Simulation summary

anorpiment (arsenic trisulfide), Sb-for-As substitution (site 1 of 4), 1 in every 16 substituted by HSE06+D3(BJ) → computed width of the largest electronic gap close to EF 2.661 eV, computed energy gap between occupied and unoccupied states 2.661 eV; vs measured: undoped As2S3 (phase not stated): band gap = 2.5 eV (single crystal, indirect, optical absorption)
SiO2 (space group P1), neutral C interstitial, 24-atom cell by DFT-HSE06 (remark: doubtful) → computed width of the largest electronic gap close to EF 3.438 eV; vs measured: undoped SiO2 (phase not stated): band gap = 9.0 eV (indirect)